First-principles data

r2SCAN predicts that SrRuSn3 (space group I4mm) has a real part ε1 of the complex permittivity for 633 nm light of -2.3 and an Im(ε) at 633 nm of 16. r2SCAN predicts that the Sc-Ni-Al compound Sc3NiAl5 (space group #189) has a real part ε1 of the complex permittivity for 633 nm light of -1.5 and an Im(ε) at 633 nm of 23. r2SCAN gives the Sr-Mg-Pt-Al compound Sr2MgPt3Al4 (space group #115) a real part ε1 of the complex permittivity for 633 nm light of -13 and an Im(ε) at 633 nm of 13. r2SCAN gives CSe3Y4 (space group #65) a real part ε1 of the complex permittivity for 633 nm light of 3.2 and an Im(ε) at 633 nm of 5.0. r2SCAN gives ZrNi2B2 (space group Cmc21) a real part ε1 of the complex permittivity for 633 nm light of -2.3 and an Im(ε) at 633 nm of 23. r2SCAN gives the Y-Zn-Ga compound Y2ZnGa9 (space group #123) a real part ε1 of the complex permittivity for 633 nm light of -26 and an Im(ε) at 633 nm of 42. r2SCAN predicts that the Zr-Zn-Sn compound Zr6ZnSn (space group #200) has a real part ε1 of the complex permittivity for 633 nm light of -10 and an Im(ε) at 633 nm of 24. r2SCAN predicts that LaRuB4 (space group Pbam) has a real part ε1 of the complex permittivity for 633 nm light of 14 and an Im(ε) at 633 nm of 15. r2SCAN gives MgIr2Ga3 (space group Cmmm) a real part ε1 of the complex permittivity for 633 nm light of -4.6 and an Im(ε) at 633 nm of 5.2. r2SCAN predicts that Ca2Au3Si (space group Pmm2) has a real part ε1 of the complex permittivity for 633 nm light of -2.8 and an Im(ε) at 633 nm of 10. r2SCAN gives the Sc-Mg-Pd compound Sc3Mg2Pd3 (space group #71) a real part ε1 of the complex permittivity for 633 nm light of -7.4 and an Im(ε) at 633 nm of 7.7. r2SCAN predicts that the La-Au-In compound LaAuIn4 (space group #63) has a real part ε1 of the complex permittivity for 633 nm light of -8.6 and an Im(ε) at 633 nm of 24. r2SCAN gives the Hf-V-W compound HfVW (space group #74) a real part ε1 of the complex permittivity for 633 nm light of 7.1 and an Im(ε) at 633 nm of 34. r2SCAN gives the strontium magnesium tin germanide Sr2Mg4SnGe3 (space group #115) a real part ε1 of the complex permittivity for 633 nm light of 14 and an Im(ε) at 633 nm of 11. r2SCAN gives the Sc-Zr-Rh-Ir compound ScZrRhIr (space group #216) a real part ε1 of the complex permittivity for 633 nm light of -2.2 and an Im(ε) at 633 nm of 11. r2SCAN gives Au3Ga (space group Cmcm) a real part ε1 of the complex permittivity for 633 nm light of -17 and an Im(ε) at 633 nm of 19. r2SCAN predicts that the Y-Ag-Au compound Y2AgAu (space group #123) has a real part ε1 of the complex permittivity for 633 nm light of -4.3 and an Im(ε) at 633 nm of 5.8. r2SCAN predicts that the Ti-Cr-Ru compound Ti2CrRu (space group #123) has a real part ε1 of the complex permittivity for 633 nm light of 20 and an Im(ε) at 633 nm of 26. r2SCAN gives the Ba-Sr-Au-In compound BaSrAuIn (space group #38) a real part ε1 of the complex permittivity for 633 nm light of -4.9 and an Im(ε) at 633 nm of 8.3. r2SCAN predicts that the Ti-Pd-Ag compound Ti4PdAg (space group #123) has a real part ε1 of the complex permittivity for 633 nm light of -0.83 and an Im(ε) at 633 nm of 31. r2SCAN gives the Y-Pd-Zn compound YPd2Zn (space group #59) a real part ε1 of the complex permittivity for 633 nm light of -4.2 and an Im(ε) at 633 nm of 9.9. r2SCAN gives the Sc-Mg-Zr compound ScMg2Zr4 (space group #65) a real part ε1 of the complex permittivity for 633 nm light of -5.6 and an Im(ε) at 633 nm of 19. r2SCAN gives the V-Ir-Al compound VIr2Al8 (space group #71) a real part ε1 of the complex permittivity for 633 nm light of 9.5 and an Im(ε) at 633 nm of 17. r2SCAN predicts that the calcium copper gallium silicide Ca3CuGa3Si2 (space group #189) has a real part ε1 of the complex permittivity for 633 nm light of 8.2 and an Im(ε) at 633 nm of 37.